First-principles data

trigonal Th2COTe (space group P3m1) by r²SCAN+rVV10 => theoretical VBM–CBM gap 1.1 eV
hexagonal KLaReTcO6 (space group P-6m2) by HSE06 => theoretical VBM–CBM gap 1.6 eV